Computed values

PBE+D3(BJ) predicts that a sheet of TlGaSSe [P3m1] (4 layers) (remark: doubtful) has a workfunction of 4.44 eV.
LDA predicts that a 2D sheet of HfTe2 (hafnium ditelluride) [No. 164] (2-layer stack) has a workfunction of 5.01 eV.
r²SCAN predicts that a slab model of the (001) surface of CaGe (with a thickness of about 8 Å) has a workfunction of 3.61 eV.
r²SCAN predicts that a TiAg(100) slab [No. 129] (5.7 Å thick film) has a workfunction of 3.56 eV.
PBE predicts that an AlCo(11-20) slab [No. 187] (6.8 Å thick film) has a workfunction of 3.96 eV.
LDA gives a LaNiSi(110) slab [No. 109] (5.8 Å thick film) a workfunction of 3.52 eV.
PBE predicts that a slab model of the (110) surface of TaC (tantalum carbide) (around 9 angstroms thick, outermost tantalum swapped out for niobium) has a workfunction of 3.79 eV.
optB88-vdW gives a sheet of HfTiS2Se2 [P2/m] (1 layer) a workfunction of 5.80 eV.
PBEsol predicts that a TiTa2N3(001) slab [No. 139] (6.5 Å thick film) has a workfunction of 3.20 eV.
optB86b-vdW predicts that a WMo(100) slab [No. 65] (9.4 Å thick film) has a workfunction of 4.29 eV.
PW91 gives a (100) film of Pt2GeSi (about 8 Å thick ({110} on the underlying tetragonal axes), with Sn for the outermost Ge) a workfunction of 4.34 eV.
PBE predicts that a monoclinic tricobalt tetraselenide(001) slab (5.4 Å thick film) has a workfunction of 5.02 eV.
PBEsol gives a TlInBi2(100) slab [No. 51] (7.2 Å thick film) a workfunction of 4.09 eV.
r2SCAN+SOC predicts that a Ti2SiGe(010) slab [No. 12] (5.4 Å thick film) has a workfunction of 4.12 eV.
LDA predicts that a Sc3RuC4(100) slab [No. 71] (4.9 Å thick film) has a workfunction of 3.29 eV.
BLYP predicts that the (11-20) surface of TiAl [P-6m2] (10.1 Å film) has a workfunction of 3.11 eV.